Calculated properties

elemental silicon (Si) (space group Fd-3m, no. 227), interstitial C at the perfect 60° dislocation, Burgers vector 1/2⟨110⟩, line along ⟨110⟩, glide plane (111), core structure: glide set, with a 5/7 ring and its core atoms paired along the line, one defect per 15.4 Å of line
functional: DFT (r2SCAN)
nearest-neighbor distance of C in bulk, q = 0: 1.73 Å
net charge on the carbon atom from Löwdin population analysis, for the bulk defect with total charge 0: -1.02 e
V_rel in bulk (charge state 0): 7.9 Å³

aluminium arsenide (AlAs) (space group F-43m, no. 216), carbon on an aluminum site at an antiphase domain boundary lying on (110), after a lateral shift from the ideal structure, charge state +1
functional: DFT (r2SCAN)
nearest-neighbour distance of C at the site closest to the fault plane: 2.109 Å
nearest-neighbor distance of C far from the fault: 2.104 Å

GaAs (space group F-43m), C on As's site at the As core of the Lomer edge dislocation, Burgers vector 1/2⟨110⟩, line along ⟨110⟩, glide plane (001), core structure: 5/7 ring, one defect per 16.0 Å of line
functional: DFT (r2SCAN)
remark: the crystal between the cell's cores is strongly sheared
nearest-neighbor distance of C in bulk, q = -1: 2.04 Å
net charge on the carbon atom from Löwdin population analysis, for the bulk defect with total charge -1: -0.75 e